Task: estimate the HSE06+D3 result for CuCdAuSiTe$_4$ in Pc.
Answer: net magnetic moment μ 0.00 μB/atom

Q: What does r2SCAN give for half-Heusler TiPtSn?
A: The net magnetic moment μ is 0.00 μB/atom.

Q: What does r2SCAN give for KZnGa$_2$P$_3$ in Ama2?
A: The net magnetic moment μ is 0.00 μB/atom.

Task: estimate the HSE06+D3 result for InAlS$_2$ in R3m.
Answer: net magnetic moment μ 0.00 μB/atom